Relaxed structures from a DFT study of the gas-phase oxidative addition Rh(C2H4)(acac) + CH4 → RhH(C2H4)(acac)(CH3); acac: acetylacetonate

They can include metastable forms and fragments. Learned potentials proposed many of the starting structures.

A free molecule (8 C, 15 H, 2 O and 1 Rh atoms, singlet), relaxed in ωB97X-D3(BJ):
26
pbc="F F F"
Rh -0.061 0.343 -1.121
C -0.781 2.198 -1.871
H -1.332 2.079 -2.808
H -1.341 2.645 -1.043
C 0.611 2.211 -1.868
H 1.174 2.093 -2.797
H 1.152 2.668 -1.033
C 0.647 -0.49 -2.844
H 1.74 -0.419 -2.691
H 0.374 -1.553 -2.926
H 0.393 0.02 -3.787
C -0.064 1.378 3.138
H -0.922 2.067 3.112
H 0.849 1.993 3.147
H -0.107 0.775 4.055
C -0.075 0.536 1.882
O -0.031 1.193 0.795
C -0.13 -0.865 1.999
H -0.173 -1.277 3.008
C -0.117 -1.788 0.938
C -0.162 -3.266 1.252
H -1.042 -3.708 0.76
H -0.204 -3.47 2.33
H 0.729 -3.75 0.821
O -0.062 -1.52 -0.306
H -1.064 -0.093 -2.143

The reactants' complex (8 C, 15 H, 2 O and 1 Rh atoms, singlet), relaxed in ωB97X-D3(BJ):
26
pbc="F F F"
Rh -0.226 0.939 0.469
C -1.187 2.634 -0.299
H -1.35 2.482 -1.371
H -0.653 3.556 -0.038
C -2.021 2.007 0.638
H -2.15 2.432 1.64
H -2.837 1.359 0.301
C -1.518 -1.857 -2.49
H -1.149 -2.839 -2.811
H -1.515 -1.166 -3.347
H -2.561 -1.952 -2.15
C -0.689 -1.263 -1.374
O -1.087 -0.121 -0.981
C 0.412 -1.986 -0.877
H 0.61 -2.957 -1.332
C 1.277 -1.573 0.151
C 2.414 -2.477 0.566
H 2.308 -2.717 1.636
H 2.449 -3.408 -0.014
H 3.365 -1.935 0.446
O 1.203 -0.478 0.795
C 0.99 2.27 2.069
H 0.103 1.577 2.194
H 1.78 1.835 2.692
H 0.658 3.247 2.443
H 1.377 2.39 1.043
